r2SCAN+U run on Rb2PaWO6 (I4/mmm) finished: shear modulus = 83.6 GPa
DFT-r2SCAN run on Al2TeO6 (R3, rhombohedral) finished: shear modulus = 109 GPa, Young's modulus = 268 GPa
DFT-r2SCAN run on EuPtAs (I41md) finished: shear modulus = 36 GPa, Young's modulus = 96 GPa
r2SCAN+rVV10 run on Rb2LiLaCl6 (P2_1/c, monoclinic) finished: shear modulus = 8.9 GPa, Young's modulus = 24 GPa
DFT-r2SCAN run on ScBeP (P6_3/mmc, hexagonal) finished: shear modulus = 102 GPa, Young's modulus = 239 GPa
DFT-r2SCAN run on YMgIr4B4 (F222), no spin finished: shear modulus = 50 GPa, Young's modulus = 139 GPa
DFT-r2SCAN run on AgSbTe2 (Fd-3m, cubic) finished: shear modulus = 21 GPa, Young's modulus = 55 GPa
r2SCAN+rVV10 run on Rb2Te2 (P-62m) finished: shear modulus = 7 GPa, Young's modulus = 17 GPa
DFT-r2SCAN run on YRu (Pm-3m) finished: shear modulus = 49 GPa, Young's modulus = 130 GPa
r2SCAN+U run on FeBO3 (Pnma, orthorhombic) finished: shear modulus = 91 GPa, Young's modulus = 234 GPa [expt.: FeBO3 (trigonal, R-3c): shear modulus 115.1 GPa (298 K, Hill average from measured single-crystal stiffnesses, Brillouin scattering)]
DFT-r2SCAN run on HfCoSn (F-43m, cubic) finished: shear modulus = 60 GPa, Young's modulus = 155 GPa
DFT-r2SCAN run on Y3Mn2N5 (Immm, orthorhombic) finished: shear modulus = 115 GPa, Young's modulus = 283 GPa